First-principles data

compound	symmetry	system	theory	remark	result
initially bare cubic TaN(100), then modified (added O: 2.6 per nm²)	-	recoil ejection of O from the surface, T = 0 K, cell area A = 0.77 nm², E_recoil = 9.244 eV, outward and ⊥ surface, outermost O bound to 1 surface Ta, single trajectory	r2SCAN molecular dynamics	-	out-of-plane kinetic energy of the oxygen atom at 5.46 fs 6.04 eV; out-of-plane kinetic energy of the oxygen atom at 12.84 fs 2.97 eV; out-of-plane kinetic energy of the oxygen atom at 23.18 fs 1.59 eV; out-of-plane kinetic energy of the oxygen atom at 34.46 fs 1.03 eV; out-of-plane kinetic energy of the oxygen atom at 50.81 fs 0.72 eV
calcium-doped wurtzite ZnS (41.7% of cation sites)	-	cell and ions relaxed to zero stress, one Zn28Ca20S48 SQS cell, single ferroelectric domain	hybrid DFT (HSE06)	not checked against measurements; uncertain, as one strain is very soft	piezoelectric strain constant d33 49.1 pm/V; piezoelectric strain constant d31 -19.2 pm/V; piezoelectric strain constant d15 -4.5 pm/V
reaction NiCp(NO)* + H* → Ni(NO)* + CpH* on Ni(111)	-	-	RPBE//rev-vdW-DF2	this method puts whole depositions too far uphill; a ligand is bound by another atom than usual	reaction energy for separately adsorbed reactants and products 0.97 eV
Nb	Im-3m, cubic	Pd solute substituting for Nb at the edge dislocation with Burgers vector 1/2⟨111⟩, b = 1/2⟨111⟩, line direction ⟨112⟩, slip plane (110), defect spacing of 8.0 Å along the line	DFT (PBEsol)	-	Pd nearest-neighbour distance at the dislocation core 2.57 Å; net charge of Pd at the dislocation core from Löwdin population analysis 0.33 e; distance of the lowest-energy site from the dislocation core centre 0.8 Å; excess Voronoi cell volume at its preferred segregation site in the solute-free core -3.1 %
supported 5-atom Ag cluster on hydroxylated m-HfO2(-111) bearing 2.3 terminal and 2.3 bridging OH groups per square nanometre	-	no reaction with the surface	r2SCAN+rVV10	this method missed its lab check	ΔE(upright or heaped − flat-lying) 0.25 eV
Cu	Fm-3m	randomly placed Ge atoms on Cu sites, 2.9 per 100 lattice sites	DFT (PBEsol)	-	density 9.28 g/cm³; relative volume difference from the pristine crystal with the same number of sites (uncertain by 0.5 percentage points or more) 1.3 %
TiSi2	Fddd, orthorhombic	Ar randomly substituted for Si, 4% of Si sites, equivalent to 2.9 per 100 total lattice sites	DFT (PBEsol)	-	density 4.13 g/cm³; relative volume difference from the pristine crystal with the same number of sites (uncertain by 0.5 percentage points or more) 2.1 %
C-type Y2O3	-	Al(Y), Y site, CN = 6 (O), d_avg = 2.28 Å, M = 1 μB (q = +1), 0 μB (q = 0)	HSE06 + one-dimensional multiphonon theory	the carrier changes its orbital on the way; the host also self-traps holes; from an extrapolated curve; such values missed their lab check badly, and real capture can be far faster	direct multiphonon hole capture cross-section at 300 K, charge state 0 2.8e-15 cm²; direct multiphonon hole capture cross-section at 150 K, charge state 0 4.3e-15 cm²; direct multiphonon hole capture cross-section at 450 K, charge state 0 2.1e-15 cm²; hole capture coefficient C_p at 300 K by direct multiphonon capture, initial charge state 0 1.9e-08 cm³/s; apparent activation energy E_σ for hole capture at charge 0, from the cross-section near 300 K -0.02 eV
RhAl	Pm-3m, cubic	K(Rh)	RPBE on r2SCAN geometries	not checked against measurements; may not be converged with the cell's size	K impurity formation energy, referenced to bulk K and bulk Rh 7.02 eV
zinc-blende CdTe	-	P(Te), charge -1, atom: Te with 4 Cd at 2.83 to 2.90 Å, 4.6 Å from the defect	PBEsol ΔSCF on r2SCAN geometries	such values missed their lab check, which had only other elements	E_B(Te 3d) − E_B(Te 3d, perfect crystal) -0.29 eV
HfO2/In-terminated InAs(001)	-	O atom (bonded to 1 Si at 1.68 Å and 2 Hf at 2.15 to 2.40 Å; bonded to the added Si; 1.3 Å into the amorphous HfO2 from the interface) at an In dangling bond (backed by two As and one O) with Si in place of the In (charge +1; spin moment 1 μB; 0.1 Å into the InAs from the interface) in a stack	PBEsol ΔSCF on HSE06 geometries	atoms' shifts narrowly missed their lab check; one small model of the interface; the mean of any spin-split line	O 1s core-level shift with respect to the mean binding energy in the interior of a-HfO2 without the defect 0.58 eV
pristine Rh(111) slab	-	band of the symmetric Rh-O stretch of O bonded to three Rh (2 modes per cell) at the reacting site after the step O2 → O* + O* (O2 dissociates at its O-O bond), cell area 1.0 nm²	r2SCAN+rVV10	the product may have lower forms	average length of the stretching bonds 1.980 Å; bond-projected interatomic force constant in Cartesian coordinates 8.8 eV/Å²
pristine aluminum (111) substrate	-	C atom (bonded to 3 H and C; one of 2 alike) of intact adsorbed AlMe2(OiPr), coverage 0.91 × 10¹⁴ cm⁻²	RPBE ΔSCF on r2SCAN+rVV10 geometries	its lab check passed, but had no case like this; the hole is probably overscreened in this small cell	C 1s core-level binding energy relative to E_F (calibrated against one experimental peak) 285.34 eV
amorphous Ga-Zn-O with Ga:Zn = 2:1	-	Ga atom (bonded to 4 O at 1.84 to 1.89 Å) (the higher in coupling of 2 such), sample 5, generated by quenching, no defect introduced	r2SCAN with semicore states	such values missed their lab check; a learned potential made the glass	⁷¹Ga quadrupolar coupling constant C_Q -13.7 MHz
gaseous ZnMe(OMe)	-	name: methoxo(methyl)zinc	binary-encounter-Bethe (BEB) theory on Hartree-Fock orbitals with an ωB97M-V threshold	this method missed its lab check	maximum total electron ionization cross section σ_max 10.2 Å²
ClF3 on hydroxylated β-Ga2O3(010) (5.8 terminal and 5.8 bridging OH per nm²)	-	coverage 0.73 per nm², reacted: split into F2Cl (on O) and F (on Ga), 1 Cl-F bond opened	r2SCAN+rVV10	not checked against measurements; other products may be lower	ΔE_ads, reactive, from the gas phase (exothermic < 0) -2.56 eV